First-principles data

[r²SCAN] KGaS2 [R-3m]: atomic volume = 21.2 Å^3/atom
[r2SCAN+rVV10] NaBaRh4As4 [Cmmm]: bandwidth of hyperbolic dispersion = 0.00 eV, chroma C* = 3, lightness index L* = 72, a* (+ red, − green) = -2, yellowness (b*) = 2, minimum principal-axis plasma energy ħω_p,min = 3.15 eV
[HSE] TlF [Pbcm]: enthalpy of formation = -1.75 eV per atom [measured: formation enthalpy -325.5 kJ/mol (rhomb, 298 K)]
[GGA-PBEsol] Sc2CuGa [Fm-3m]: mass density = 5.31 g/cm3, DOS(EF) = 0.68 per eV per atom
[r²SCAN] Au2Be [I4/mmm]: mass density = 15.55 g/cm3, energy relative to the most stable decomposition products = -6 meV atom⁻¹, cohesion energy = 3.67 eV per atom, DOS(EF) = 0.23 per eV per atom
[r²SCAN] Ba3Ti2O7 [Fmm2] (remark: without LO-TO splitting): highest optical phonon frequency at Γ = 616 1/cm
[r2SCAN+rVV10] CdHf2N3 [R-3m]: enthalpy of formation = -1.38 eV per atom
[HSE] LiScS2 [P3m1]: calculated smallest direct gap = 3.77 eV
[r2SCAN+rVV10] In2Pb4Sn [P-1]: atomic volume = 28.8 Å^3/atom
[r2SCAN+U] LiCoO2 (LCO) [R3m], spin-paired calculation: calculated smallest direct gap = 1.73 eV
[r2SCAN+rVV10] half-Heusler TiRhSb: net magnetic moment μ = 0.00 μ_B/atom
[HSE] MgZn3O4 [P3m1]: net magnetic moment μ = 0.00 μ_B/atom
[r2SCAN+rVV10] KAgSc2O4 [P-3m1]: mass density = 4.60 g/cm3, energy relative to the most stable decomposition products = 0 meV atom⁻¹, cohesion energy = 5.80 eV per atom
[r²SCAN] BaAl2Si2 [I4/mmm]: phonon-limited resistivity at 300 K along the most conductive direction (r2SCAN) = 31.96 μΩ·cm
[phonons at Γ and the response to a field (r2SCAN+rVV10)] LiSr2CuN2 [C2/m], temperature: 300, bands: hse06, carriers: holes, doping: 19: static dielectric constant used in AMSET = 14.2, effective polar optical phonon energy = 35 meV
[phonons alone in PBEsol, at 300 K] NiSi [Pmmn]: electron mean free path at 300 K = 14.9 nm